Computed values

Pb3TiO6 (Cmc21) was studied in r2SCAN+rVV10, where its magnetization M equals 0.00 μ_B/atom.

AgGa5S8 (P-42m) was studied in HSE06, where its magnetization M equals 0.00 μ_B/atom.

LiNi2H3P4O14 (Cc) was studied in r2SCAN+U (remark: the magnetic order is undecided), where its magnetization M equals 0.17 μ_B/atom.

Within r²SCAN, Ba4Fe4O11 (Amm2) is found to have a magnetization M of 0.00 μ_B/atom.

BaPr3Ni2O8 (Amm2) was studied in r2SCAN+U (remark: 4f moments left out; the magnetic order is undecided), where its magnetization M equals 0.21 μ_B/atom.

Within r²SCAN, Nb4FeP (P4/nbm) is found to have a magnetization M of 0.00 μ_B/atom.

ZnPdTeO6 (P-31c) was studied in r2SCAN+rVV10, where its magnetization M equals 0.00 μ_B/atom.

Within r²SCAN, SrPd3O6 (Cmmm) is found to have a magnetization M of 0.00 μ_B/atom.

Within r²SCAN, CaMg2(PO4)2 (P-3) is found to have a magnetization M of 0.00 μ_B/atom.

CaMgSi (P4/nmm) was studied in r²SCAN, where its magnetization M equals 0.00 μ_B/atom.

Ag2MnSiSe4 (Pmn21) was studied in HSE06, where its magnetization M equals 0.00 μ_B/atom.

anti-K2NiF4-type Sr4P2O was studied in r²SCAN, where its magnetization M equals 0.00 μ_B/atom.